At the N12 level, C substituting for N (site 2 of 3) in ScIn5N6 [P31m] (1 in 18) shows a calculated maximum bandgap in the neighbourhood of the Fermi energy of 0.284 eV and a calculated HOMO-LUMO energy gap ΔEHL of 0.284 eV.
At the DFT-PBEsol level, a neutral Se monovacancy (6-fold site) in a sheet of Sb3Se4 (28 atoms/cell) (remark: doubtful: the average over energy may be far from the value at the Fermi level itself, and can even change the other way) shows a DOS within ~0.4 eV of EF of 0.262 states/eV per atom.
At the DFT-PBEsol level, Sc3Zn4Si2 [P-62m] (remark: without LO-TO splitting) shows an ω_max(Γ) of 349 cm-1.
According to DFT-HSE06, a neutral S monovacancy (site 1 of 2) in Y8CP3S4 [R-3m] (32-atom supercell, elemental reference states) (remark: doubtful: it includes the strain energy of another functional's geometry) has a formation energy of 4.69 eV.
At the EAM (force field) level, a (100) slab of Ti6CoCu [I4/mmm] (6.3-Å-thick slab) shows a surface formation energy of 1.49 J m-2.
At the BLYP level, a slab model of the (10-11) surface of Fe3SnGe (~8 Å thick, indexed on the ordered crystal's axes, outermost Fe replaced by Os) shows a net magnetic moment μ of 0.98 μB/atom.
According to DFT (LDA), a neutral Ga-on-Ti antisite defect in Ti3Co2Ga3 [P31m] (24 atoms/cell) has a DOS within ~0.4 eV of EF of 0.630 states/eV per atom.
At the rVV10 level, a Te substitutional on S in SnPt2SSe5 [P3m1] (1 of 4 replaced) shows an energy of substitution of 0.01 eV.
At the MEAM (force field) level, a (010) slab of Ag5Cu [Amm2] (5.6-Å-thick slab) shows a surface formation energy of 0.92 J m-2.
At the r2SCAN-L level, a neutral Rh monovacancy in Nb2RhAl3 [P63/mmc] (36 atoms/cell) shows a DOS within ~0.4 eV of EF of 0.637 states/eV per atom.
According to DFT-PBEsol, Pb substituting for Ge in inverse Heusler Mn2CoGe [F-43m] (1 in 8) (remark: doubtful: the average over energy may be far from the value at the Fermi level itself, and can even change the other way) has a DOS within ~0.4 eV of EF of 0.775 states/eV per atom and a spin polarisation in the vicinity of the Fermi level of 59.74 %.
According to HISS, Ti2Ge [P4/nmm] has a DOS within ~0.4 eV of EF of 0.605 states/eV per atom.
According to optB88-vdW, a neutral Hf monovacancy (site 2 of 2) in Hf3TaSe8 [P-3m1] (36-atom supercell, elemental reference states) (remark: doubtful: it includes the strain energy of another functional's geometry) has a formation energy of 7.26 eV.
According to MN12-SX, an As substitutional on C in Sc4C3 [I-43d] (1 of 12 replaced) (remark: doubtful) has a net magnetic moment of the simulation cell (spin only) of 0.004 Bohr magnetons and a largest single-site spin moment (m_max) of 0.004 Bohr magnetons.
At the MACE-MPA-0 (machine-learned potential) level, TiTa2NbMo4 [R-3m] shows a G_Hill of 60.39 GPa, a Hill Young's modulus EH of 166.2 GPa, an elastic stiffness coefficient c11 of 301.5 GPa, an elastic stiffness coefficient c12 of 169.6 GPa, an elastic stiffness coefficient c13 of 200.8 GPa and an elastic stiffness coefficient c33 of 267.5 GPa.
According to DFT-r2SCAN, Ga substituting for Be in CsBeCuS2 [Cmme] (1 in 8) has a lattice parameter a of 5.640 Å, a unit-cell edge length b of 13.41 Å, a cell length c of 6.030 Å, an average bond length at the dopant site (4 nearest neighbors) of 2.347 Å and a relative variation of the volume per atom of 1.502 %.
According to DFT (LDA), Cu2ZnGa2S5 [Cm] has an E_form of -0.73 eV atom⁻¹.
According to PET-OMat-S (machine-learned potential), a (001) slab of FePdSb4 [P21/c] (12.8-Å-thick slab) has a surface formation energy of 0.30 J m-2.
According to DFT-PBEsol, a Ta substitutional on Mo (site 2 of 2) in Mo2AlC [R3m] (1 of 14 replaced) has an energy of substitution of -0.63 eV.
At the DFT-HSE06 level, a neutral Ge vacancy in La3In4Ge [I4/mcm] (32-atom cell) shows a DOS within ~0.4 eV of EF of 0.493 states/eV per atom.
At the HISS level, the (001) surface of Au6CuIn2 [P42/mnm] (8.0 Å film) shows a calculated band gap of 0.00 eV.
According to DFT-PBEsol, a (001) slab of Mg2IrZn2 [C2/c] (9.9-Å-thick slab) has a DOS within ~0.2 eV of EF of 0.341 states/eV per atom.
At the HISS level, the (010) surface of Ba2ZnNAs [P21/m] (8.3 Å film) shows a calculated band gap of 1.53 eV.
At the DFT-r2SCAN level, a Fe substitutional on Ir in Zr3IrRhAuZn3 [P3] (1 of 6 replaced) shows a DOS within ~0.4 eV of EF of 0.598 states/eV per atom.
At the DFT-r2SCAN level, Sc4TiO4Se4 [C2/m] shows an E_form of -2.75 eV atom⁻¹.
According to DFT-HSE06, a Si substitutional on P in In4N2PAs [P3m1] (1 of 4 replaced) has a DOS within ~0.4 eV of EF of 0.114 states/eV per atom.
At the DFT-r2SCAN level, NiPd5Si3 [Amm2] shows a crystal density of 9.110 g/cm^3, an average nearest-neighbor distance of 2.428 Å, a lattice parameter a of 3.370 Å, a unit-cell edge length b of 11.26 Å, a cell length c of 6.488 Å and an average distance between Pd and its 4 nearest neighbours of 2.491 Å.
According to r2SCAN+rVV10, a H substitutional on O (site 2 of 2) in a sheet of molybdenum dichloride dioxide (MoO2Cl2) (1 of 8 replaced) has an ionisation energy of 6.49 eV.
According to mBEEF, WPd2Pt6 [Immm] has a DOS within ~0.4 eV of EF of 0.858 states/eV per atom.
According to r2SCAN+rVV10, a neutral Nb monovacancy in ScNbSi [I4/mmm] (30-atom supercell, elemental reference states) (remark: doubtful: it includes the strain energy of another functional's geometry) has a formation energy of 2.02 eV.
According to DFT-HSE06, Fr2TlAlF6 [Fm-3m] has a calculated maximum bandgap in the neighbourhood of the Fermi energy of 6.784 eV and a calculated HOMO-LUMO energy gap ΔEHL of 6.784 eV.
According to DFT-HSE06, a (110) slab of Cs2NaTiF6 [Fm-3m] (6.2-Å-thick slab) has a calculated band gap of 2.54 eV.